Calculated properties

According to LAK on r²SCAN+rVV10 geometries, HfS2 (P-3m1) with V on 4.17% of the Hf sites (6.2×10²⁰ cm⁻³) (bulk layered crystal, periodic array of neutral dopants, at the undoped r2SCAN+rVV10 lattice, no spin-orbit coupling) (remark: not checked against measurements) has a mean energy of the lowest minority-spin V d level in the conduction band (above the valence band edge) of 1.77 eV, a bottom of the lowest minority-spin V d level in the conduction band (above the valence band edge) of 1.37 eV, a top of the lowest minority-spin V d level in the conduction band (above the valence band edge) of 2.17 eV, a filling of the lowest minority-spin V d level in the conduction band of 0.0 % and a share on V of the lowest minority-spin V d level in the conduction band of 52 %. According to r2SCAN, 4H-SiC (P63mc) with a substitutional V concentration of 1.3×10²¹/cm³ (2.78% of Si lattice sites) (periodic array of neutral dopants, site beside 4 C (quasi-cubic), at the undoped r2SCAN lattice, site symmetry m, no spin-orbit coupling) (remark: not checked against measurements; another form is close in energy, and other methods may prefer it) has a mean energy of the lowest minority-spin V d level in the conduction band (above the valence band edge) of 3.09 eV, a bottom of the lowest minority-spin V d level in the conduction band (above the valence band edge) of 2.36 eV, a top of the lowest minority-spin V d level in the conduction band (above the valence band edge) of 3.83 eV, a filling of the lowest minority-spin V d level in the conduction band of 0.0 % and a share on V of the lowest minority-spin V d level in the conduction band of 60 %.